Computed values

dissociation of adsorbed Al(CH3)2Cl into adsorbed Al(CH3)Cl and CH3 on Al-terminated Al3Ti(110) with 6.4 preadsorbed I atoms per nm², slab area 1.4 × 10⁻¹⁴ cm² per cell | harmonic transition-state theory on optB88-vdW//rev-vdW-DF2 (remark: the same calculation in rev-vdW-DF2 missed its lab check on clean surfaces' barriers; the surface itself rearranges; the layer rearranges into a lower form than its reference; an adsorbed state may be short-lived; the layer has a lower arrangement that the search missed; the barrier may be too high, as the path starts above the reactants' lowest state; counts from the reactant's rearranged layer; the top may be too high, as its layer is in a higher form than the reactant's; DFT didn't follow the whole path; may be too fast, as any rise to the separated fragments isn't counted) | log10 of the forward rate constant in s⁻¹ at 200 °C -10.4 | log10 of the forward rate constant in s⁻¹ at 300 °C -6.6 | log10 of the forward rate constant in s⁻¹ at 400 °C -4.0
decomposition of surface-bound Al(C2H5)F to surface-bound AlF and C2H5 on aluminum-terminated NiAl(100) | harmonic transition-state theory on rev-vdW-DF2 (remark: this method missed its lab check on barriers) | log10 of the forward rate constant in s⁻¹ at 200 °C 7.9 | log10 of the forward rate constant in s⁻¹ at 300 °C 8.7 | log10 of the forward rate constant in s⁻¹ at 400 °C 9.2 | log10 of the reverse rate constant in s⁻¹ at 300 °C, per site at unit coverages 5.2